Computed values

r2SCAN+SOC run on rhombohedral CuSn2Sb (R3m, #160) finished: density of states N(E) averaged over approximately E_F ± 0.2 eV = 0.464 states/eV per atom
DFT (r2SCAN) run on hexagonal RuAg3 (P-6m2, #187) finished: density of states N(E) averaged over approximately E_F ± 0.2 eV = 0.495 states/eV per atom, spin polarization near the Fermi level = -33.88 %
hybrid DFT (HSE06) run on monoclinic ScSbS2 (C2/c, #15) finished: density of states N(E) averaged over approximately E_F ± 0.2 eV = 0.151 states/eV per atom
DFT-LDA run on HfCu4Zn (F-43m) finished: density of states N(E) averaged over approximately E_F ± 0.2 eV = 0.200 states/eV per atom
vdW-DF3-opt1 run on orthorhombic MoAu (Cmme, #67) finished: density of states N(E) averaged over approximately E_F ± 0.2 eV = 0.681 states/eV per atom, Fermi-surface average of v_F = 5.279 10⁵ m/s
HISS+SOC run on tetragonal InBSb2 (P-4m2, #115), +1.6% uniaxial strain along [001] finished: density of states N(E) averaged over approximately E_F ± 0.2 eV = 0.029 states/eV per atom
hybrid DFT (HSE06) run on tetragonal Rh2Cu (I4/mmm, #139), on the lattice of Au2Cu finished: density of states N(E) averaged over approximately E_F ± 0.2 eV = 0.776 states/eV per atom, Fermi-surface average of v_F = 4.405 10⁵ m/s
hybrid DFT (HSE06) run on trigonal VMoN2 (P-3m1, #164) finished: density of states N(E) averaged over approximately E_F ± 0.2 eV = 0.391 states/eV per atom, Fermi-surface average of v_F = 5.800 10⁵ m/s
hybrid DFT (HSE06) run on rhombohedral ordered Hg0.8Mg0.2S (R-3m, #166) (remark: doubtful) finished: density of states N(E) averaged over approximately E_F ± 0.2 eV = 0.244 states/eV per atom
DFT (r2SCAN) run on rhombohedral Ti2WB6 (R-3m, #166) finished: density of states N(E) averaged over approximately E_F ± 0.2 eV = 0.252 states/eV per atom
DFT (PBEsol) run on tetragonal BaPt2B2C (I4/mmm, #139) finished: density of states N(E) averaged over approximately E_F ± 0.2 eV = 0.155 states/eV per atom, Voigt–Reuss–Hill shear modulus = 69.56 GPa, E_VRH = 183.9 GPa, elastic modulus C11 = 228.5 GPa, elastic modulus C12 = 168.9 GPa, elastic modulus C13 = 111.3 GPa
PBEsol+SOC run on cubic Sr3InO (Pm-3m, #221) finished: density of states N(E) averaged over approximately E_F ± 0.2 eV = 0.962 states/eV per atom
DFT-LDA run on cubic ZrN, -3% uniaxial strain along [111] finished: density of states N(E) averaged over approximately E_F ± 0.2 eV = 0.301 states/eV per atom, Fermi-surface average of v_F = 10.64 10⁵ m/s, strain energy = 11.37 meV per atom, uniaxial tensile stress (negative in compression) = -10.32 GPa
DFT-LDA run on monoclinic Sc2MoAl2Ga (C2/m, #12), +1.8% shear strain between [010] and [100] finished: density of states N(E) averaged over approximately E_F ± 0.2 eV = 0.757 states/eV per atom, strain energy = 1.495 meV per atom, shear stress σ_s = 1.589 GPa
WC run on Ta2W4Ti (R-3m) finished: density of states N(E) averaged over approximately E_F ± 0.2 eV = 0.973 states/eV per atom
hybrid DFT (HSE06) run on monoclinic In2SnBi2 (C2/m, #12), -0.5% biaxial strain in the (100) plane (remark: doubtful) finished: density of states N(E) averaged over approximately E_F ± 0.2 eV = 0.402 states/eV per atom
AM05 run on L10 VIr (P4/mmm, #123) finished: density of states N(E) averaged over approximately E_F ± 0.2 eV = 1.076 states/eV per atom, Fermi-surface average of v_F = 4.534 10⁵ m/s
r2SCAN-L run on MgHfIrGa (F-43m) finished: density of states N(E) averaged over approximately E_F ± 0.2 eV = 0.431 states/eV per atom, Fermi-surface average of v_F = 4.663 10⁵ m/s
OFR2 run on tetragonal Pd5Ni (P4/mmm, #123) finished: density of states N(E) averaged over approximately E_F ± 0.2 eV = 1.454 states/eV per atom, spin polarization near the Fermi level = -38.47 %, highest spin magnetic moment among all atomic sites = 0.951 μ_B
DFT (PBEsol) run on D022 VNi3 (I4/mmm, #139), +1.6% uniaxial strain along [001] finished: density of states N(E) averaged over approximately E_F ± 0.2 eV = 0.684 states/eV per atom, Fermi-surface average of v_F = 2.716 10⁵ m/s, strain energy = 2.003 meV per atom, uniaxial tensile stress (negative in compression) = 3.576 GPa
SCAN+rVV10 run on monoclinic Hf5Al2 (C2/m, #12), at 6 GPa finished: density of states N(E) averaged over approximately E_F ± 0.2 eV = 0.858 states/eV per atom
DFT (r2SCAN) run on orthorhombic Hf4C3N (Cmmm, #65) finished: density of states N(E) averaged over approximately E_F ± 0.2 eV = 0.149 states/eV per atom
OFR2 run on rhombohedral GeSi3C3Sn (R3m, #160) finished: density of states N(E) averaged over approximately E_F ± 0.2 eV = 0.123 states/eV per atom
optB88-vdW run on trigonal AgInRuH6 (P312, #149), on the lattice of KInRuH6 (remark: doubtful: a control may not isolate what it is meant to, or may not be quite as described) finished: density of states N(E) averaged over approximately E_F ± 0.2 eV = 0.141 states/eV per atom